We ran DFT (PBE) on tetragonal Th6IrAl2 (space group I4/m) and found that its energy of formation is -0.36 eV per atom.
We ran r2SCAN+rVV10 on tetragonal CsPaTe3 (space group I4/mcm) and found that its energy of formation is -1.14 eV per atom.
We ran r2SCAN+rVV10 on tetragonal K2MoCl6 (space group I4/mmm) and found that its energy of formation is -1.75 eV per atom. When K2MoCl6 (Fm-3m) is measured, the formation enthalpy is -1475 kJ/mol, or -1.699 eV/atom (single crystal, 298 K).
We ran r2SCAN+rVV10 on monoclinic Ba3P2S8 (space group C2/c) and found that its energy of formation is -1.51 eV per atom.
When orthorhombic TlSn2SbO8 (space group Imm2) is calculated with r2SCAN+rVV10, the energy of formation is -1.59 eV per atom.
When triclinic Ca2Fe3O7 (space group P-1) is calculated with r2SCAN+U, the energy of formation is -2.16 eV per atom.
When Ta8C7 (space group Fm-3m) (no spin) is calculated with r2SCAN meta-GGA, the energy of formation is -0.68 eV per atom.
We ran r2SCAN meta-GGA on tetragonal Pd2InGa (space group P4/mmm) and found that its energy of formation is -0.57 eV per atom.
We ran DFT (PBE) on orthorhombic CrSbS3 (space group Pnma) and found that its energy of formation is -0.50 eV per atom.
We ran r2SCAN+U on Li4Co5O10 (space group R-3m) and found that its energy of formation is -1.55 eV per atom.
We ran r2SCAN+rVV10 on SrCuIO6 (space group R3) and found that its energy of formation is -1.20 eV per atom.
When orthorhombic Tl2TiCl5 (space group Cmmm) is calculated with r2SCAN meta-GGA, the energy of formation is -1.48 eV per atom.
We ran r2SCAN meta-GGA on monoclinic Sm2MnFeO6 (space group P2_1/c) and found that its energy of formation is -2.89 eV per atom.
When cubic Eu3InO (space group Pm-3m) is calculated with r2SCAN meta-GGA, the energy of formation is -1.52 eV per atom.
When orthorhombic Sc(ClO4)(SO4) (space group Fmm2) is calculated with PBE0, the energy of formation is -1.22 eV per atom.
We ran r2SCAN+rVV10 on Mn7Cl8 (space group R3m) and found that its energy of formation is -1.04 eV per atom.